formula	case	theory	remark	result
clean GaN(000-1)-2×2 with Ga adatoms	reaction InCH3(g) → InCH3* (adsorption of a growth species), 1.05 nm² cell	RPBE//r2SCAN+rVV10	not checked against measurements; a bond of the slab itself opens	adsorption energy (negative if bound) -1.90 eV
AlMe2Cl adsorbed on α-quartz SiO2(10-10) with 7.6 vicinal silanols per nm²	coverage 0.76 per nm², intact	rev-vdW-DF2//r2SCAN+rVV10	the same calculation in r2SCAN+rVV10 missed its lab check	adsorption energy (against half a free [AlMe2Cl]2 molecule) -0.59 eV